| Crystal | Method | Remark | Result |
|---|---|---|---|
| Fm-3m MgSe(100) on I41/a BaWO4(001) | r2SCAN+rVV10 with HSE06 band edges | - | valence band discontinuity ΔE_v (positive if higher in MgSe) 3.48 eV; conduction band discontinuity ΔE_c (positive if higher in MgSe) -0.203 eV |
| I4/mcm Ba3SiO5(001) on C2/c BiVO4(010) | r2SCAN+rVV10 with HSE06 band edges | - | valence band discontinuity ΔE_v (positive if higher in Ba3SiO5) 1.12 eV; conduction band discontinuity ΔE_c (positive if higher in Ba3SiO5) 2.92 eV |
| Sr2Nb2O7 (010) [Cmc2_1]/PtP2 (100) [Pa-3], coincidence cell 2 | r2SCAN+rVV10 with HSE06 band edges | - | valence band discontinuity ΔE_v (positive if higher in Sr2Nb2O7) -2.71 eV; conduction band discontinuity ΔE_c (positive if higher in Sr2Nb2O7) -0.412 eV |
| ScAlN2 (010) [Pmc2_1] [wurtzite (10-10)]/BiNbO4 (110) [Pnna], coincidence cell 3 | r2SCAN+rVV10 with HSE06 band edges | - | valence band discontinuity ΔE_v (positive if higher in ScAlN2) 1.45 eV; conduction band discontinuity ΔE_c (positive if higher in ScAlN2) 1.52 eV |
| BaGeO3 (001) [P2_12_12_1]/TiO2 (101) [I4_1/amd] | r2SCAN+rVV10 with HSE06 band edges | - | valence band discontinuity ΔE_v (positive if higher in BaGeO3) 0.0520 eV; conduction band discontinuity ΔE_c (positive if higher in BaGeO3) 1.96 eV |
| CoF2 (101) [P4_2/mnm]/Cs2S (101) [Pnma] | r2SCAN+rVV10 with HSE06 band edges | - | valence band discontinuity ΔE_v (positive if higher in CoF2) -2.89 eV; conduction band discontinuity ΔE_c (positive if higher in CoF2) -1.14 eV |
| RuAs2 (010) [Pnnm]/CaF2 (110) [Fm-3m] | r2SCAN+rVV10 with HSE06 band edges | - | valence band discontinuity ΔE_v (positive if higher in RuAs2) 3.04 eV; conduction band discontinuity ΔE_c (positive if higher in RuAs2) -5.46 eV |
| BN (110) [F-43m]/Ge (111) [Fd-3m], coincidence cell 2 | r2SCAN+rVV10 with HSE06 band edges | - | valence band discontinuity ΔE_v (positive if higher in BN) -3.04 eV; conduction band discontinuity ΔE_c (positive if higher in BN) 2.08 eV |
| HfO2 (100) [Pca2_1]/GeS (001) [Pnma] | r2SCAN+rVV10 with HSE06 band edges | - | valence band discontinuity ΔE_v (positive if higher in HfO2) -2.86 eV; conduction band discontinuity ΔE_c (positive if higher in HfO2) 1.49 eV |
| ZrS2 (0001) [P-3m1]/MoSe2 (0001) [P6_3/mmc], coincidence cell 2 | r2SCAN+rVV10 with HSE06 band edges | - | valence band discontinuity ΔE_v (positive if higher in ZrS2) -1.31 eV; conduction band discontinuity ΔE_c (positive if higher in ZrS2) -1.04 eV |
| MoSe2 (0001) [P6_3/mmc]/CsAu (110) [Pm-3m], coincidence cell 2 | r2SCAN+rVV10 with HSE06 band edges | - | valence band discontinuity ΔE_v (positive if higher in MoSe2) -1.13 eV; conduction band discontinuity ΔE_c (positive if higher in MoSe2) -0.795 eV |
| I-4 ZnAl2Te4(100) on Cmc21 BaMgF4(010) | r2SCAN+rVV10 with HSE06 band edges | - | valence band discontinuity ΔE_v (positive if higher in ZnAl2Te4) 3.91 eV; conduction band discontinuity ΔE_c (positive if higher in ZnAl2Te4) -3.36 eV |
| InSe (0001) [P-6m2]/HfS2 (0001) [P-3m1] | r2SCAN+rVV10 with HSE06 band edges | - | valence band discontinuity ΔE_v (positive if higher in InSe) 1.06 eV; conduction band discontinuity ΔE_c (positive if higher in InSe) 0.317 eV |
| Fm-3m PbS(100) on P-4m2 InGaAs2(001) [zincblende (100)] | r2SCAN+rVV10 with HSE06 band edges | - | valence band discontinuity ΔE_v (positive if higher in PbS) -0.159 eV; conduction band discontinuity ΔE_c (positive if higher in PbS) -0.274 eV |
| Cmc21 Ca3Ti2O7(100) on Pnma Sb2S3(100) | r2SCAN+rVV10 with HSE06 band edges | - | valence band discontinuity ΔE_v (positive if higher in Ca3Ti2O7) -1.35 eV; conduction band discontinuity ΔE_c (positive if higher in Ca3Ti2O7) 0.896 eV |
| Bi2Ti4O11 (201) [C2/c]/Si (111) [Fd-3m] | r2SCAN+rVV10 with HSE06 band edges | - | valence band discontinuity ΔE_v (positive if higher in Bi2Ti4O11) -2.53 eV; conduction band discontinuity ΔE_c (positive if higher in Bi2Ti4O11) -0.0919 eV |
| Li2Te (110) [Fm-3m]/SnO2 (100) [P4_2/mnm] | r2SCAN+rVV10 with HSE06 band edges | - | valence band discontinuity ΔE_v (positive if higher in Li2Te) 2.31 eV; conduction band discontinuity ΔE_c (positive if higher in Li2Te) 2.38 eV |
| P63/mmc WS2(0001) on Cmce P(010) | r2SCAN+rVV10 with HSE06 band edges | - | valence band discontinuity ΔE_v (positive if higher in WS2) -0.878 eV; conduction band discontinuity ΔE_c (positive if higher in WS2) 0.233 eV |
| P213 RuSi(110) on P3221 SiO2(10-11), fit 2 | r2SCAN+rVV10 with HSE06 band edges | - | valence band discontinuity ΔE_v (positive if higher in RuSi) 4.13 eV; conduction band discontinuity ΔE_c (positive if higher in RuSi) -3.04 eV |
| LiC (101) [Immm]/B4C (010) [Cm] | r2SCAN+rVV10 with HSE06 band edges | - | valence band discontinuity ΔE_v (positive if higher in LiC) -1.96 eV; conduction band discontinuity ΔE_c (positive if higher in LiC) -1.10 eV |
| FeP2 (001) [Pnnm]/Sr3V2O8 (0001) [R-3m], coincidence cell 2 | r2SCAN+rVV10 with HSE06 band edges | - | valence band discontinuity ΔE_v (positive if higher in FeP2) 2.38 eV; conduction band discontinuity ΔE_c (positive if higher in FeP2) -1.24 eV |
| Lu2O3 (110) [Ia-3]/GdGaO3 (100) [Pnma] | r2SCAN+rVV10 with HSE06 band edges | 4f levels left out | valence band discontinuity ΔE_v (positive if higher in Lu2O3) 0.732 eV; conduction band discontinuity ΔE_c (positive if higher in Lu2O3) 0.625 eV |
| Ba2SnO4 (001) [I4/mmm]/BaTiO3 (100) [P4mm] | r2SCAN+rVV10 with HSE06 band edges | - | valence band discontinuity ΔE_v (positive if higher in Ba2SnO4) -0.379 eV; conduction band discontinuity ΔE_c (positive if higher in Ba2SnO4) 0.759 eV |
| HfO2 (011) [Pbca]/CuAlS2 (101) [I-42d] | r2SCAN+rVV10 with HSE06 band edges | - | valence band discontinuity ΔE_v (positive if higher in HfO2) -3.44 eV; conduction band discontinuity ΔE_c (positive if higher in HfO2) -0.562 eV |
| NaInS2 (10-11) [R-3m]/MoSe2 (0001) [P6_3/mmc] | r2SCAN+rVV10 with HSE06 band edges | - | valence band discontinuity ΔE_v (positive if higher in NaInS2) -0.725 eV; conduction band discontinuity ΔE_c (positive if higher in NaInS2) 0.678 eV |
| P-3m1 Pr2O2S(0001) on R-3c Al2O3(0001) | r2SCAN+rVV10 with HSE06 band edges | 4f levels left out | valence band discontinuity ΔE_v (positive if higher in Pr2O2S) 1.30 eV; conduction band discontinuity ΔE_c (positive if higher in Pr2O2S) -3.02 eV |
| SnSe (100) [Pnma]/SnO2 (100) [P4_2/mnm] | r2SCAN+rVV10 with HSE06 band edges | - | valence band discontinuity ΔE_v (positive if higher in SnSe) 2.65 eV; conduction band discontinuity ΔE_c (positive if higher in SnSe) 0.784 eV |
| Pb2O3 (10-2) [P2_1/c]/CaCN2 (01-12) [R-3m] | r2SCAN+rVV10 with HSE06 band edges | - | valence band discontinuity ΔE_v (positive if higher in Pb2O3) -0.135 eV; conduction band discontinuity ΔE_c (positive if higher in Pb2O3) -3.00 eV |
| R-3 MgPdF6(0001) on P42/mnm SnO2(100), fit 2 | r2SCAN+rVV10 with HSE06 band edges | - | valence band discontinuity ΔE_v (positive if higher in MgPdF6) 0.300 eV; conduction band discontinuity ΔE_c (positive if higher in MgPdF6) 1.68 eV |
| FeBO3 (0001) [R-3c]/VS4 (11-1) [C2/c] | r2SCAN+rVV10 with HSE06 band edges | - | valence band discontinuity ΔE_v (positive if higher in FeBO3) -2.47 eV; conduction band discontinuity ΔE_c (positive if higher in FeBO3) -0.291 eV |
| Fd-3m Ge(100) on Pnma YCuS2(100), fit 2 | r2SCAN+rVV10 with HSE06 band edges | - | valence band discontinuity ΔE_v (positive if higher in Ge) 1.82 eV; conduction band discontinuity ΔE_c (positive if higher in Ge) -0.162 eV |
| Lu2Ti2O7 (100) [Fd-3m]/RbI (100) [Fm-3m] | r2SCAN+rVV10 with HSE06 band edges | - | valence band discontinuity ΔE_v (positive if higher in Lu2Ti2O7) -0.448 eV; conduction band discontinuity ΔE_c (positive if higher in Lu2Ti2O7) -0.782 eV |